## N on O's site in amorphous Ga-Zn oxide (Ga:Zn = 1:1), charge -1, as a nitride ion, with N bonded to Ga at 1.90 Å, Ga at 1.93 Å, Zn at 1.97 Å, Zn at 2.10 Å
DFT (r2SCAN) results
remark: a learned potential made the glass
ω$_{max}$ of the defect (harmonic, host fixed): 720 1/cm
net charge on that N (Bader partitioning): -1.61 e

## F interstitial in amorphous In-Zn-O (In:Zn = 2:1), in charge state -1, fluoride-like F coordinated by Zn at 1.91 and 2.22 Å and In at 2.37 Å
DFT (r2SCAN) results
remark: a learned potential made the glass
ω$_{max}$ of the defect (harmonic, host fixed): 418 1/cm
net charge on that F (Bader partitioning): -0.79 e